Simulation summary

The reaction 2 CH3SO3* → C2H6SO3* + SO3* at a full inhibitor layer of methanesulfonic acid (bound by MeSO3H → CH3SO3* + ½ H2; 5.6 per nm²) on clean (100) surface of TiN (A = 1.78 nm² per cell) was studied in r2SCAN+rVV10, where its S-C distance at the transition state (a bond that the reaction breaks) equals 2.67 Å and its lower bound on the transition state's imaginary frequency equals 482 cm-1.